DFT results

We ran r2SCAN+SOC on orthorhombic NaGaOS [Pmc21, no. 26] and found that its magnitude of the valence-band spin splitting is 0.00 meV and its CB spin splitting is 0.00 meV.
When AsP3 [Pm] is calculated with r2SCAN+SOC, the magnitude of the valence-band spin splitting is 5 meV, the CB spin splitting is 0.00 meV and the conduction-band spin-splitting coefficient α is 0.15 eV Å.
We ran r2SCAN+SOC on triclinic C10H12MoO2S4 [P-1, no. 2] and found that its magnitude of the valence-band spin splitting is 0.00 meV, its linear-in-k valence-band spin-splitting parameter is 0.00 eV Å, its CB spin splitting is 0.00 meV and its conduction-band spin-splitting coefficient α is 0.00 eV Å.
When rhombohedral Pa2O2SeS2 [R-3m, no. 166] is calculated with r2SCAN+SOC, the magnitude of the valence-band spin splitting is 0.00 meV, the linear-in-k valence-band spin-splitting parameter is 0.00 eV Å, the CB spin splitting is 0.00 meV and the conduction-band spin-splitting coefficient α is 0.00 eV Å.
We ran r2SCAN+SOC on orthorhombic Ag5SbS4Cl2 [Amm2, no. 38] and found that its magnitude of the valence-band spin splitting is 3 meV, its CB spin splitting is 0.00 meV and its conduction-band spin-splitting coefficient α is 0.09 eV Å.
We ran r2SCAN+SOC on rhombohedral K2CaHgBr6 [R3, no. 146] and found that its magnitude of the valence-band spin splitting is 10 meV, its linear-in-k valence-band spin-splitting parameter is 0.15 eV Å and its CB spin splitting is 0.00 meV.
We ran r2SCAN+SOC on orthorhombic Na2SeO4 [Cmcm, no. 63] and found that its magnitude of the valence-band spin splitting is 0.00 meV, its linear-in-k valence-band spin-splitting parameter is 0.00 eV Å, its CB spin splitting is 0.00 meV and its conduction-band spin-splitting coefficient α is 0.00 eV Å.
When C5H9Al3FN2O12P3 [P-1] is calculated with r2SCAN+SOC, the magnitude of the valence-band spin splitting is 0.00 meV, the linear-in-k valence-band spin-splitting parameter is 0.00 eV Å, the CB spin splitting is 0.00 meV and the conduction-band spin-splitting coefficient α is 0.00 eV Å.
When triclinic C15H11NO2S6 [P-1, no. 2] is calculated with r2SCAN+SOC, the magnitude of the valence-band spin splitting is 0.00 meV, the linear-in-k valence-band spin-splitting parameter is 0.00 eV Å, the CB spin splitting is 0.00 meV and the conduction-band spin-splitting coefficient α is 0.00 eV Å.
When trigonal Sr3Ga3Ge2TaO14 [P321, no. 150] is calculated with r2SCAN+SOC, the magnitude of the valence-band spin splitting is 12 meV, the CB spin splitting is 0.00 meV and the conduction-band spin-splitting coefficient α is 0.05 eV Å.
We ran r2SCAN+SOC on C7H7N3 [Pca21] and found that its magnitude of the valence-band spin splitting is 0.00 meV and its CB spin splitting is 0.00 meV.
When orthorhombic C5H5BrClN [Pca21, no. 29] is calculated with r2SCAN+SOC, the magnitude of the valence-band spin splitting is 0.00 meV and the CB spin splitting is 0.00 meV.
We ran r2SCAN+SOC on cubic NaBaHgAs [F-43m, no. 216] and found that its magnitude of the valence-band spin splitting is 24 meV, its linear-in-k valence-band spin-splitting parameter is 0.45 eV Å and its CB spin splitting is 29 meV.
We ran r2SCAN+SOC on trigonal Ra2OBrF [P3m1, no. 156] and found that its magnitude of the valence-band spin splitting is 310 meV, its CB spin splitting is 0.00 meV and its conduction-band spin-splitting coefficient α is 0.05 eV Å.
When C16H16S2 [P21/c] is calculated with r2SCAN+SOC, the magnitude of the valence-band spin splitting is 0.00 meV, the linear-in-k valence-band spin-splitting parameter is 0.00 eV Å, the CB spin splitting is 0.00 meV and the conduction-band spin-splitting coefficient α is 0.00 eV Å.
When C15H15NO5 [P-1] is calculated with r2SCAN+SOC, the magnitude of the valence-band spin splitting is 0.00 meV, the linear-in-k valence-band spin-splitting parameter is 0.00 eV Å, the CB spin splitting is 0.00 meV and the conduction-band spin-splitting coefficient α is 0.00 eV Å.
We ran r2SCAN+SOC on monoclinic KMoSbO5 [P21/c, no. 14] and found that its magnitude of the valence-band spin splitting is 0.00 meV, its linear-in-k valence-band spin-splitting parameter is 0.00 eV Å, its CB spin splitting is 0.00 meV and its conduction-band spin-splitting coefficient α is 0.00 eV Å.
We ran r2SCAN+SOC on orthorhombic Rb2LiSbS4 [Fddd, no. 70] and found that its magnitude of the valence-band spin splitting is 0.00 meV, its linear-in-k valence-band spin-splitting parameter is 0.00 eV Å, its CB spin splitting is 0.00 meV and its conduction-band spin-splitting coefficient α is 0.00 eV Å.
We ran r2SCAN+SOC on K3SbO3 [P213] and found that its magnitude of the valence-band spin splitting is 2 meV and its CB spin splitting is 23 meV.
We ran r2SCAN+SOC on monoclinic C8H14B2F8N2 [P21/c, no. 14] and found that its magnitude of the valence-band spin splitting is 0.00 meV, its linear-in-k valence-band spin-splitting parameter is 0.00 eV Å, its CB spin splitting is 0.00 meV and its conduction-band spin-splitting coefficient α is 0.00 eV Å.
When Zr2ON2 [Pnma] is calculated with r2SCAN+SOC, the magnitude of the valence-band spin splitting is 0.00 meV, the linear-in-k valence-band spin-splitting parameter is 0.00 eV Å, the CB spin splitting is 0.00 meV and the conduction-band spin-splitting coefficient α is 0.00 eV Å.
We ran r2SCAN+SOC on orthorhombic LiAlS2 [Pna21, no. 33] and found that its magnitude of the valence-band spin splitting is 0.00 meV, its linear-in-k valence-band spin-splitting parameter is 0.09 eV Å and its CB spin splitting is 2 meV.
When monoclinic Cu3P11 [Cm, no. 8] is calculated with r2SCAN+SOC, the magnitude of the valence-band spin splitting is 3 meV and the CB spin splitting is 2 meV.
We ran r2SCAN+SOC on CuMg2InS4 [I-42m] and found that its magnitude of the valence-band spin splitting is 3 meV, its linear-in-k valence-band spin-splitting parameter is 0.11 eV Å and its CB spin splitting is 0.00 meV.